formula  case  method  DOS near E_F (about ±0.2 eV) [states/eV per atom]  spin polarization P close to the Fermi level [%]  largest single-site spin moment (m_max) [Bohr magnetons]  interlayer binding energy of the bilayer [J m⁻²]
ErHCl  sheet, two layers, parallel, Cl over H  rVV10  2.434  -93.78  2.540  0.264